{"formula": "BiHg2F5", "sg": "Pmc2_1, No. 26", "xc": "r²SCAN", "static dielectric constant": 15.1}
{"formula": "Na4CdSb2", "sg": "R-3m, No. 166", "xc": "r2SCAN+rVV10", "static dielectric constant": 9.1}